DFT results

Calculations on Hf(HCl)(NH2)Cl3/HfN(100) with mixed Hf/N termination with rev-vdW-DF2 (remark: the program warned about an electronic state; some starts fell apart, so it may be short-lived) yield a hafnium–nitrogen bond length in the adsorbate of 2.20 angstrom and a nitrogen–hydrogen bond length in the adsorbate of 1.03 angstrom.